First-principles data

compound & system & functional & remark & domain wall energy density [mJ/m²] & domain-wall migration barrier for a one-step shift of the whole wall, with O staying in its cation tetrahedron [mJ/m²] \\
\hline
180° domain wall on the (010) plane of Pca2_1 ZrO₂ & with the tetragonal pattern reversed and the polar layers shifted by half a cell, strained across the polar axis by 0% along a and +3% along b & HSE06 on r2SCAN+rVV10 geometries & not checked against measurements; the cell's two walls differ & 265.1 & 209.9 \\
180° domain wall on the (010) plane of Pca2_1 HfO₂ & tetragonal displacement pattern conserved, zero shift between polar layers, (ε_a, ε_b) = (0%, -1.5%) perpendicular to P & HSE06 on r2SCAN+rVV10 geometries & not checked against measurements & 404.6 & 76.9 \\